Calculated properties

According to rev-vdW-DF2, O absorbed interstitially just under the Al-terminated Al$_3$Ti(110) surface (the most weakly bound atom of an adsorbed layer of 5.7 O atoms/nm² (4 per cell), with the others left on the surface, most stable site 2.15 to 4.3 Å deep) (remark: this method missed its lab check on pure metals; reference state: metastable, as a structure with another adatom moved lies lower) has a relative energy vs. surface O of 1.48 eV.
According to harmonic transition-state theory on rev-vdW-DF2, the elementary step Nb(CH$_3$NCH$_2$)* → Nb* + CH$_3$NCH$_2$* on the Si-terminated NbSi$_2$(10$\bar{1}$2) slab (remark: this method missed its lab check on barriers; the surface itself rearranges) has a log₁₀ of the forward rate constant k$_f$ (s⁻¹) at 200 °C of -0.4, a log₁₀ of the forward rate constant k$_f$ (s⁻¹) at 300 °C of 1.7, a log₁₀ of the forward rate constant k$_f$ (s⁻¹) at 400 °C of 3.2 and a lg(k$_{rev}$/s⁻¹) at 300 °C, site-normalised, unit coverages of 5.5.
At the r2SCAN meta-GGA level, interstitial Cl in a-InGaZnO$_4$ at a reduced density of 5.24 g/cm³ (at a site where it rests at charge -1 as a chloride ion, with Cl bonded to Zn at 2.41 Å, In at 2.63 Å, Fermi level at the conduction band minimum, against ½Cl2) (remark: a learned potential made the glass; not checked against measurements; one site in one model) shows a formation energy in charge state -1 of -1.38 eV.
At the r2SCAN with a full core hole level, an O atom (neighbours Ga at 1.79 Å (which has 4 O), Zn at 1.93 Å (4 O), Zn at 1.94 Å (4 O); 3.59 Å from the defect) at an O vacancy (charge +2; the missing O was bonded to 1 In, 1 Ga and 2 Zn; nearest metals Ga at 2.0 Å, Zn at 2.1 Å, Zn at 2.6 Å, In at 2.7 Å and Zn at 3.2 Å) in amorphous InGaZnO_x (In/Ga/Zn molar ratio 1/1/4) (1 eV broadening, energy scale calibrated to ZnO's measured peak) (remark: such values missed their lab check; a learned potential made the glass; includes a lasting rearrangement of the glass) shows a X-ray absorption onset E$_{onset}$ at the O K edge (0.25 Mb criterion) of 532.08 eV, an O K-edge absorption centroid position in the 528–548 eV window of 538.69 eV, an energy of the 1st of 3 peaks in the oxygen K-edge X-ray absorption spectrum of 533.6 eV, an O K-edge NEXAFS peak energy (2nd peak out of 3) of 537.6 eV and an energy of the 3rd of 3 peaks in the O K-edge XAS spectrum of 542.9 eV.
According to a collision-limit estimate on ωB97M(2)//PBE0-D3(BJ), the gas-phase reaction BMe2(StBu) → BMe2 + StBu (remark: not checked against measurements) has a common logarithm of an upper bound on the high-pressure-limit rate constant in s⁻¹ at 200 °C of -29.1, a common logarithm of an upper bound on the high-pressure-limit rate constant in s⁻¹ at 300 °C of -20.6 and a common logarithm of an upper bound on the high-pressure-limit rate constant in s⁻¹ at 400 °C of -14.6.
According to scalar-relativistic LDA, an isolated Li⁰–N⁰ atom pair (lowest electronic state found, relative to the separate atoms) (remark: not checked against measurements) has an E$_{int}$ at R = 0.6 Å of 33.65 eV, an E$_{int}$ at R = 0.7 Å of 21.02 eV, an E$_{int}$ at R = 0.8 Å of 13.75 eV, an E$_{int}$ at R = 0.9 Å of 9.007 eV, an E$_{int}$ at R = 1 Å of 5.735 eV and an E$_{int}$ at R = 1.1 Å of 3.506 eV.
According to B2GP-PLYP-D3(BJ)//ωB97X-D3(BJ), the gas-phase dissociative electron attachment e⁻ + ZnEt(NHMe) → ZnEt + NHMe⁻ (remark: not checked against measurements) has a thermochemical onset at 0 K of 2.81 eV.
According to r2SCAN meta-GGA, 3C-SiC (F-43m) with Bi on 3.12% of the C sites (1.5×10²¹ cm⁻³) (periodic array of neutral dopants, at the undoped r2SCAN lattice, no spin-orbit coupling) (remark: not checked against measurements) has a host-core-aligned shift of the conduction band minimum (CBM) with doping of -0.127 eV, a Bloch spectral weight of the CB edge of 96 % and a CBM weight on Bi of 3.5 %.
According to r2SCAN+rVV10//rev-vdW-DF2, the reaction Mo((CH3)3CN)* → Mo* + (CH3)3CN* on Mo/N-terminated β-Mo2N(001) (remark: the same calculation in rev-vdW-DF2 missed its lab check; the program warned about an electronic state; the barrier may be too low, as DFT didn't follow the whole path) has an activation energy from the adsorbed reactant of 1.00 eV.
According to GGA-PBEsol, the band of the antisymmetric deformation of CH3 bonded to N (mixed with the antisymmetric deformation of CH3 bonded to C; 6 modes per cell) at the reacting site after the step Si-H* + Hf(NEtMe)4 → Si-Hf(NEtMe)3* + HNEtMe on H-terminated Si(100)-(2×1) (one H per dimer atom) (1.2 nm² cell) (remark: not checked against measurements; the product may have lower forms; rough, from few k-points) has an IR intensity per cell summed over both in-plane directions of 43 km/mol.
According to ωB97X-D3(BJ), gaseous CH2(SiCl3)2⁺ (doublet, cation of: bis(trichlorosilyl)methane) has a highest Cl Hirshfeld spin population of 0.48, a lowest Hirshfeld atomic spin density among the Si atoms of 0.01, a highest Si Hirshfeld spin population of 0.02 and a CH$_2$ group Hirshfeld spin population of 0.00.
According to r2SCAN+rVV10, strontium-doped HfO$_2$ in the polar Pca2_1 phase, Sr on 6.25% of cation sites with compensating V_O on 3.12% of O sites ((111) film at 0% biaxial strain, one quasi-random Hf30Sr2O62 cell) (remark: not checked against measurements) has an a lattice parameter of 5.257 Å, a b lattice parameter of 5.022 Å and a lattice constant c of 5.095 Å.
According to LAK ΔSCF on r2SCAN geometries, a Zr atom (bonded to 6 O at 2.07 to 2.40 Å; 3.1 Å into the orthorhombic Hf0.5Zr0.5O2 from the electrode's outer plane that the polarization points away from) in a stack of W(001)/orthorhombic Hf$_{0.5}$Zr$_{0.5}$O$_2$/W(001) stack (remark: atoms' shifts narrowly missed their lab check; one small model of the interface; a final state screened by an electron from the metal, up to 1 eV under the poorly screened one; the oxide's binding energies are probably too high) has a Zr 3d core-level shift relative to the free ZrF$_4$ molecule (solid BE from E$_F$, molecular BE from E$_{vac}$) of -9.37 eV.
At the harmonic transition-state theory on r2SCAN+rVV10//rev-vdW-DF2 level, the loss of one O atom from adsorbed CH$_2$CHO to the Mo(110) surface, leaving CH$_2$CH* and O* (remark: the same calculation in rev-vdW-DF2 missed its lab check on barriers) shows a log₁₀ of the forward rate constant k$_f$ (s⁻¹) at 200 °C of 7.8, a log₁₀ of the forward rate constant k$_f$ (s⁻¹) at 300 °C of 8.8, a log₁₀ of the forward rate constant k$_f$ (s⁻¹) at 400 °C of 9.4 and a lg(k$_{rev}$/s⁻¹) at 300 °C, site-normalised, unit coverages of -7.6.
According to PBEsol on HSE06 geometries, the arsenic self-interstitial ($\mathrm{As_{i}}$) in cubic GaAs (charge 0, spin 1/2, about Cs symmetry, nucleus: As with 4 Ga at 2.43 to 2.48 Å, 4.63 Å from the atom with the most spin, mean of 2 alike) has a N↑ − N↓ in the atom's Voronoi cell of 0.037 electrons.
At the B2GP-PLYP-D3(BJ)//ωB97X-D3(BJ) level, the gas-phase dissociative electron attachment e⁻ + SeF → Se + F⁻ (remark: not checked against measurements) shows a thermochemical onset at 0 K of -0.01 eV.
At the rev-vdW-DF2 level, Ru(CO)$_3$* → Ru(CO)$_2$* + CO* on Ru(10$\bar{1}$5) shows a r(Ru···C) of the scissile bond in the transition structure of 2.19 Å, an absolute value of the transition-state imaginary frequency, frozen slab of 64 cm^-1, a q$_{ads}$(TS), net Bader charge of -0.76 e and a ZPE correction to E$_a$,fwd of -0.03 eV.
According to PBE0-D3(BJ)//ωB97X-D3(BJ), the gas-phase reaction RhCl(PF₃)₂ + HCOOH → Rh(HCOO)(PF₃)₂ + HCl (remark: the same calculation in ωB97M-V missed its lab check on transition metals' reaction enthalpies) has an enthalpy of reaction at 298 K of -13.1 kJ mol⁻¹.
According to r2SCAN meta-GGA, near-interface C_Si in SiO$_2$/4H-SiC (polar faces) (1.4 Å into the 4H-SiC from interface 2, the C face, (000-1), of 4H-SiC against SiO2, at a site bonded to 4 C) (remark: one site in one model; a metastable level in HSE06; includes a wider rearrangement of the stack; the same calculation in HSE06 missed its lab check) has an E(+2/+1) − E$_V$ in terms of the 4H-SiC valence band edge of 0.66 eV.
At the r2SCAN+rVV10//rev-vdW-DF2 level, *CH$_2$N → *HCN + *H on Mo$_3$Si(110) (Si-terminated) (remark: not checked against measurements) shows a reaction energy E$_{rxn}$, non-interacting separate adsorbates of 0.60 eV.
According to HSE06 hybrid DFT, interstitial H atom in the vicinity of the a-SiO$_2$/a-InGaZnO$_4$ interface (0.3 Å into the amorphous SiO2 from interface 2, bonded to 1 O at charge +1, bonded to 1 In + 1 Zn at charge -1, Fermi level at the VBM of amorphous InGaZnO4, against H2 molecules) (remark: one site in one model; not checked against measurements) has a defect formation energy in charge state -1 of 3.76 eV.
At the r2SCAN+rVV10 level, an isolated slab with 6 metal-atom layers built from bulk P21/c ZrO$_2$ in the ($\bar{1}$11) orientation (bare, doped with 1 Sr for Zr and 1 O vacancy per 44 Å² cell, dopants in the second cation layer) (remark: not checked against measurements) shows a ⟨ECoN⟩ of Sr of 7.3, an average nearest-neighbor bond length of Sr of 2.469 Å, an average Bader charge on the strontium atoms of 1.59 e, a shortest Sr–V_O distance of 1.79 Å and a mean change in the vectors of bonds distant from the dopant sites of 0.03 Å.
According to DFT-LDA, orthorhombic Pca2_1 ZrO$_2$ with Y and Ga on 3.12% and 3.12% of the cation sites and compensating V_O on 1.56% of the O sites (stress-free, one quasi-random Zr30YGaO63 cell, single domain, axis 1 the long one and 3 along the polarization as counted from fluorite) (remark: not checked against measurements) has a stiffness coefficient C11 of 360 GPa, a stiffness coefficient C22 of 394 GPa, a stiffness coefficient C33 of 385 GPa, a stiffness coefficient C23 of 138 GPa, a stiffness coefficient C13 of 126 GPa and a stiffness coefficient C12 of 162 GPa.
At the PBE0-D3(BJ)//ωB97X-D3(BJ) level, the gas-phase dissociative ionization e⁻ + Hacac → CH3C(O)CHC(CH2)OH⁺ (rearranged) + H + 2 e⁻ (parent molecule: acetylacetone (enol)) shows a thermochemical onset at 0 K of 12.18 eV.
According to r2SCAN+rVV10, polar orthorhombic (Pca21) HfO2 with uncompensated vacancies on 3.12% of the O sites (stress-free, Hf32O62 cell) has an ECN of Hf of 6.6, an average length of bonds to Hf of 2.129 Å, an ECN of O of 3.4 and an average length of bonds to O of 2.127 Å.
At the r2SCAN on r2SCAN+rVV10 geometries level, a C atom (in C4H10Ga; bonded to 2 H, C and Ga; one of 2 alike) of reacted GaEt3 (split into C4H10Ga (on O) and C2H5 (on Si)) on dehydrated a-SiO$_2$ (strained, exposed Si sites, 1.4 free OH nm⁻²) (coverage 0.69 per nm²) (remark: one small patch, and a learned potential made the glass; the surface is metastable, as it has a lower form; other products may be lower) shows a ground-state q$_{Bader}$(C) of -0.36 e, a final-state partial charge on C from Bader analysis, including the charge of the core hole of -1.18 e, a Bader electrons gained by the adsorbate upon core-hole creation (overestimates the charge transfer) of 0.11 and an initial-state ΔBE(C 1s) range across like atoms (max − min) of 0.17 eV.
According to r2SCAN meta-GGA, an O atom (bonded to 2 Ga and 1 Zn at 1.85 to 1.98 Å) in amorphous InGaZnO_x (In/Ga/Zn molar ratio 1/3/2) (defect-free, quenched sample 3) (remark: such values missed their lab check; a learned potential made the glass) has a ¹⁷O C_Q of 4.96 MHz and an EFG asymmetry parameter η of 0.57.
At the PBEsol + Boltzmann transport with a constant mean free path level, IrGe$_4$ [P3$_1$21] (r2SCAN structure) (remark: the same calculation in r2SCAN missed its lab check; so anisotropic that a polycrystal's value can lie far from the mean) shows a 295 K Hall concentration (unsigned, from the mean Hall coefficient) of 0.352 ×10²² cm⁻³ and a μ$_{Hall}$/ℓ (T = 295 K, MFP ℓ in nm) of 4.82 cm² V⁻¹ s⁻¹.
At the r2SCAN with semicore states level, a Ga atom (bonded to 4 O at 1.80 to 1.87 Å) (the lower in coupling of 2 such) in amorphous Ga-Zn mixed oxide with a molar Ga-to-Zn ratio of 1:5 (defect-free, quenched sample 1) (remark: such values missed their lab check; a learned potential made the glass) shows a gallium-71 quadrupolar coupling C_Q of 12.3 MHz.
According to r2SCAN meta-GGA, O-deficient site (V_O) with 2 H added, close to the a-Al$_2$O$_3$/a-InGa$_3$Zn$_2$O$_8$ interface (0.4 Å into the amorphous Al2O3 from interface 2) (remark: one site in one model; includes a wider rearrangement of the stack; a lower structure may be missing; not checked against measurements) has an energy released on binding 2 free H atoms at constant charge +2 of 4.95 eV.
At the DD-PBE0 on HSE06 geometries level, a silicon–carbon divacancy ($\mathrm{V_{Si}}$–$\mathrm{V_{C}}$) in 4H-SiC (4H polytype, charge -3, spin 1/2, on the hexagonal site of C and the quasi-cubic site of Si, about Cs symmetry, nucleus: Si with 4 C at 1.88 Å, 3.06 Å from the atom with the most spin, mean of 2 alike) shows a N↑ − N↓ in the atom's Voronoi cell of 0.019 electrons.
According to HISS, the gallium vacancy ($\mathrm{V_{Ga}}$) in beta-Ga$_2$O$_3$ [C2/m] (on the Ga site with 4 O neighbours at a mean 1.84 Å, net spin 1 μB at charge -2 and 0 μB at charge -3, in a metastable form at charge -3) (remark: one charge is never the lowest (negative U); an unsure charge correction; such values missed their lab check) has a luminescence band width at 0 K for capture of an electron by the defect with charge -2 of 0.60 eV.